Calculated properties

Compound; Symmetry; System; Theory; Remark; Result
Ir(111)-supported Sb5 cluster; -; unreacted with the surface; RPBE; the same calculation in r2SCAN+rVV10 missed its lab check; energy of the heaped or upright form relative to the flat-lying form 2.87 eV
Cl-terminated Si(100)-(2×1) (one Cl per dimer atom); -; one impact of a neutral 50 eV Ar atom, incident at 30° from the normal, on a line that passes 1.19 Å from Cl 1.9 Å above the top and 1.03 Å from Si 1.2 Å below the top, slab at 0 K, depths below the host's highest atom, negative above it; r2SCAN molecular dynamics; one trajectory, not a mean; "E_kin,proj(t = 0.8 fs) 50.01 eV; E_kin,proj(t = 5 fs) 49.96 eV; E_kin,proj(t = 9.2 fs) 49.24 eV; E_kin,proj(t = 13.5 fs) 45.38 eV; E_kin,proj(t = 18 fs) 36.22 eV; E_kin,proj(t = 19 fs) 34.52 eV"
amorphous SiO2 surface model (OH coverage = 4.1 nm⁻²); -; "band of the antisymmetric C-H stretch of CH2 bonded to two C (one mode per cell) at the reacting site before the step O-H* + O-Ru(EtCp)* → (O)2Ru* + EtCpH (earlier: Ru(EtCp)(dmpd) binds at O-H and loses dmpd as Hdmpd; dmpd = 2,4-dimethylpentadienyl), 1.5 nm² cell"; r2SCAN+rVV10; "such values missed their lab check in r2SCAN+rVV10; one small patch, and a learned potential made the glass"; "harmonic frequency 3049 1/cm; anharmonic frequency (Morse estimate) 2919 1/cm; harmonic wavenumber ν̃ of the deuterated analogue (D instead of H) 2256 1/cm"
ZnInGaO4; R3m; Sc on In's site; DD-RSH-CAM; this charge state isn't settled; "dNN(Sc–O) at q = +2 2.02 Å; Sc off-site displacement, q = +2 0.36 Å"
aqueous cleavage of the Si-O bond of Si(OH)2-O in the ring Si(OH)2O(SiH2O)2 (a cluster model of strained SiO2) by HF with H3PO4; -; 3 further explicit waters, etchant at 1 mol/L, its parts already together, associative path; ωB97M-V/C-PCM//B3LYP-D4; "this method missed its lab check; the change with temperature is unreliable"; "per-bond log10 TST rate (rate in s⁻¹) for 1 M preassociated etchant at T = 80 °C 2.2; per-bond log10 TST rate (rate in s⁻¹) for 1 M preassociated etchant at T = 160 °C 2.2"
solid Zr(C5H5)2(CH6B)Cl (CH6B has SMILES [BH3-]C); -; molecular crystal, space group P21/c, 8 formula units per primitive cell; rev-vdW-DF2; -; "ρ 1.607 g cm⁻³; unique-axis length 13.168 Å"
corundum (aluminum oxide); -; N-Zr pair (N_O–Zr_Al), charge +1, spin 1/2, about C1 symmetry, nucleus: O with 4 Al at 1.87 to 2.00 Å, 2.73 Å from the atom with the most spin; r2SCAN on HSE06 geometries; -; "CQ(¹⁷O) 2.14 MHz; local spin population from Voronoi analysis 0.021 electrons"
GaAs(111)A-2×2, otherwise clean; -; reaction Cl* + H* → HCl(g) (recombinative desorption) at two bonded surface atoms (Ga-Cl and As-H), 1.66 nm² cell; transition-state theory on RPBE//r2SCAN+rVV10; r2SCAN+rVV10 missed its lab check on barriers; "log₁₀ of the first-order rate constant for barrier crossing at 400 °C, in s⁻¹ 5.9; log₁₀ of the first-order rate constant for barrier crossing at 550 °C, in s⁻¹ 7.2; log₁₀ of the first-order rate constant for barrier crossing at 700 °C, in s⁻¹ 8.2"